formula & space group & system & functional & remark & result \\
\hline
HfO2 & Pca21 & F on O's site next to Sc on Hf's site, in its lowest form at each charge & DFT (r2SCAN) & not checked against measurements & Ω$_{rel}$ for q = -2 with E$_F$ at the valence-band maximum 5.3 Å3; relaxation volume (charge state -2, electron reservoir at the CBM) 1.7 Å3; rate of change of the formation energy with equibiaxial tensile strain in (001), charge -2, Fermi level at the top of the valence band 9 meV/%; formation energy change per unit tensile strain under [100] uniaxial stress, q = -2, E$_F$ at the valence band maximum 39 meV/% \\
c-diindium trioxide & - & tungsten-nitrogen pair ($\mathrm{W_{In}}$–$\mathrm{N_{O}}$), most stable geometry for each charge state & hybrid DFT (HSE06) & the pair may not be bound; an unsure charge correction; not checked against measurements & Ω$_{rel}$ for q = +4 with E$_F$ at the valence-band maximum 8.7 Å3; relaxation volume (charge state +4, electron reservoir at the CBM) 32.4 Å3 \\